{"formula": "SrB2C2", "sg": "P4/mbm", "xc": "MS-B86bl", "formation energy [eV per atom]": -0.3}
{"formula": "AgYZn4", "sg": "P6/mmm", "xc": "DFT-HSE06", "formation energy [eV per atom]": -0.3}
{"formula": "NbRhGe", "sg": "F-43m", "xc": "DFT-PBEsol", "formation energy [eV per atom]": -0.6}
{"formula": "La5C", "sg": "R-3m", "xc": "rev-vdW-DF2", "formation energy [eV per atom]": 0.0}
{"formula": "CdZn3Te3S", "sg": "Amm2", "xc": "DFT-PBEsol", "formation energy [eV per atom]": -0.5}
{"formula": "AgZn2AlSeS3", "sg": "Cm", "xc": "DFT-r2SCAN", "formation energy [eV per atom]": -0.9}
{"formula": "In3Ga2P4Sb", "sg": "R3m", "xc": "r2SCAN+D3(BJ)-ATM", "formation energy [eV per atom]": -0.3}
{"formula": "CoC2N2S2", "sg": "C2/m", "xc": "DFT (LDA)", "remark": "doubtful: it includes the strain energy of another functional's geometry", "formation energy [eV per atom]": 0.2, "observed": "formation enthalpy 24.2 kcal/mol (298 K, thiocyanate)"}
{"formula": "Ir3Ge", "sg": "I4/mcm", "xc": "DFT-PBEsol", "formation energy [eV per atom]": -0.1}
{"formula": "LiGaSbH", "sg": "P3m1", "xc": "RPA@r2SCAN", "formation energy [eV per atom]": -0.2}
{"formula": "Rb2Sc2F4BrCl3", "sg": "I4mm", "xc": "r2SCAN+D3(BJ)", "formation energy [eV per atom]": -3.2}
{"formula": "ScPd2Au", "sg": "P4/mmm", "xc": "DFT (LDA)", "formation energy [eV per atom]": -0.9}
{"formula": "RuRhPt4Al6", "sg": "I4/mmm", "xc": "DFT-r2SCAN", "formation energy [eV per atom]": -1.0}
{"formula": "ZrTiSb", "sg": "P4/nmm", "xc": "DFT-r2SCAN", "formation energy [eV per atom]": -0.7}
{"formula": "ordered Ge0.1Si0.9", "sg": "I-4", "xc": "PET-OMAD-S (machine-learned potential)", "formation energy [eV per atom]": 0.0}
{"formula": "zircon-type yttrium vanadate", "xc": "DFT (LDA)", "remark": "doubtful: it includes the strain energy of another functional's geometry", "formation energy [eV per atom]": -3.4}